Simulation summary

[rVV10] MnGe2SeTe2 (space group P3m1, #156) (remark: not the ground state): softest optical mode frequency at q = 0 (negative if unstable) = 49.14 cm-1
[rVV10] Lu2Sc2S4BrCl3 (space group Fmm2) (remark: doubtful): m_h* (harmonic average over directions) = 0.653 mₑ
[MACE-MPA-0 (machine-learned potential)] Cr2MoIr6Zn3 (space group Cmmm, #65): polycrystalline shear wave velocity = 2.725 km s⁻¹, θ_D from the mean sound velocity = 376.0 K
[MACE-MPA-0 (machine-learned potential)] LiCdInSe3 (space group Cm, #8), ε_biax = +2.4% in the (001) plane: strain energy per atom = 4.821 meV/atom, mean in-plane normal stress in the tension-positive convention = 1.126 GPa